NaPd6Au (space group Fm-3m) by DFT-r2SCAN -> shear modulus 47 GPa, modulus of elasticity 126 GPa
CuF3 (space group Fd-3m) by r²SCAN+U -> shear modulus 41 GPa, modulus of elasticity 102 GPa
CsTa3Te3 (space group P21/m) by r²SCAN+rVV10 -> shear modulus 16 GPa, modulus of elasticity 40 GPa
Pb4PtIr3O14 (space group R-3m) by DFT-r2SCAN -> shear modulus 94 GPa, modulus of elasticity 240 GPa
AlNbO3 (space group P21) by DFT-r2SCAN -> shear modulus 78 GPa, modulus of elasticity 203 GPa
RbAgTe (space group P213) by DFT-PBEsol -> shear modulus 4 GPa, modulus of elasticity 11 GPa
Nb7O8 (space group Cmmm) by DFT-r2SCAN -> shear modulus 124 GPa, modulus of elasticity 316 GPa
W7TcSi2 (space group Pmma) by DFT-r2SCAN -> shear modulus 165 GPa, modulus of elasticity 417 GPa
(NH4)3RbSn4Cl12 (space group P1) by DFT-r2SCAN -> shear modulus 3 GPa, modulus of elasticity 8 GPa
NaNi2SnTe2 (space group P63/mmc) by DFT-r2SCAN -> shear modulus 26 GPa, modulus of elasticity 68 GPa
As7PO20 (space group P1) by DFT-r2SCAN -> shear modulus 74 GPa, modulus of elasticity 181 GPa
ScZr3N4 (space group Pm-3m) by DFT-r2SCAN -> shear modulus 170 GPa, modulus of elasticity 418 GPa
NaCu2Ta4O12 (space group P-4m2) by DFT-r2SCAN -> shear modulus 97 GPa, modulus of elasticity 250 GPa
CaAl2As2 (space group P63/mmc) by r²SCAN+rVV10 -> shear modulus 46 GPa, modulus of elasticity 111 GPa
KCuZrSe3 (space group Cmcm) by DFT-PBEsol -> shear modulus 21 GPa, modulus of elasticity 54 GPa
Zr11WC12 (space group C2/m) by DFT-r2SCAN -> shear modulus 183 GPa, modulus of elasticity 439 GPa